[PET-MAD-S 1.6 (machine-learned potential)] Ga3YSc6N10 (No. 38) (remark: doubtful: the cell and its end members may not have kept one structure): formation energy referenced to the I4/mmm phases of Sc3Ga2N5 and Sc3Y2N5 = 50.4 meV/atom